Computed values

amorphous Al$_2$O$_3$ film surface with an areal OH density of 7.2/nm², reaction O-[C4H12NSi]* + MoOF4 → O-MoOF3* + [C4H12NSi]F at a full inhibitor layer of bis(dimethylamino)dimethylsilane (bound by SiMe2(NMe2)2 + H* → SiC4H12N* + C2H7N; 1.8 per nm²), supercell area 1.11 nm², p$_{gas}$ = 10 Pa / transition-state theory on r2SCAN+rVV10 (remark: not checked against measurements; from a constrained structure, not a true saddle; one patch of a glass that a learned potential made; other bonds change too; the slab has a lower form; with estimated vibrations) / lg(r$_{net}$ / s⁻¹) per site, competing pathways excluded, T = 250 °C: -4.2 / lg(r$_{net}$ / s⁻¹) per site, competing pathways excluded, T = 400 °C: -3.1 / lg(r$_{net}$ / s⁻¹) per site, competing pathways excluded, T = 550 °C: -2.6
bare TiN(100), reaction RuCp2 → C10H9Ru* + H* (by C-H scission, on the surface's metal atoms; RuCp2 = bis(cyclopentadienyl)ruthenium) at a full inhibitor layer of aniline (bound by aniline → C6H6N* + ½ H2; 4.5 per nm²), less one molecule per cell,, 1.78 nm² cell, gas at 10 Pa / transition-state theory on r2SCAN+rVV10 (remark: not checked against measurements; an unconfirmed saddle; assumes that the H is carried off; other bonds change too; with estimated vibrations) / lg(r$_{net}$ / s⁻¹) per site, competing pathways excluded, T = 150 °C: -0.4 / lg(r$_{net}$ / s⁻¹) per site, competing pathways excluded, T = 250 °C: 1.7 / lg(r$_{net}$ / s⁻¹) per site, competing pathways excluded, T = 350 °C: 1.7
SiOCH model surface of methylated a-SiO$_2$ (2.8 Si-CH$_3$/nm², 1.4 OH/nm²), reaction O-H* + HfCpCl3 → O-HfCl3* + CpH (HfCpCl3 = trichloro(cyclopentadienyl)hafnium), supercell area 1.45 nm², p$_{gas}$ = 10 Pa / transition-state theory on HSE06-D3(BJ)//r2SCAN+rVV10 (remark: r2SCAN+rVV10 missed its lab check on sticking probabilities; one patch of a glass that a learned potential made; the slab may have a lower form; with estimated vibrations) / lg(r$_{net}$ / s⁻¹) per site, competing pathways excluded, T = 150 °C: -5.9 / lg(r$_{net}$ / s⁻¹) per site, competing pathways excluded, T = 250 °C: -5.2 / lg(r$_{net}$ / s⁻¹) per site, competing pathways excluded, T = 350 °C: -4.6 / lg(r$_{net}$ / s⁻¹) per site, competing pathways excluded, T = 450 °C: -4.2
clean Mo(110), reaction Ru(tmm)(CO)3 → Ru(tmm)(CO)2* + CO* (Ru(tmm)(CO)3 = tricarbonyl(trimethylenemethane)ruthenium) at a full inhibitor layer of bis(dimethylamino)dimethylsilane (bound by SiMe2(NMe2)2 → SiC6H17N2* + ½ H2; 2.0 per nm²), less one molecule per cell,, supercell area 1.54 nm², p$_{gas}$ = 10 Pa / transition-state theory on rev-vdW-DF2//r2SCAN+rVV10 (remark: not checked against measurements; an unconfirmed saddle; the inhibitors move aside, over an unknown barrier; the product can fall back, so it assumes a further step that takes 1 s; with estimated vibrations) / lg(r$_{net}$ / s⁻¹) per site, competing pathways excluded, T = 150 °C: -5.0 / lg(r$_{net}$ / s⁻¹) per site, competing pathways excluded, T = 250 °C: -4.0 / lg(r$_{net}$ / s⁻¹) per site, competing pathways excluded, T = 350 °C: -3.3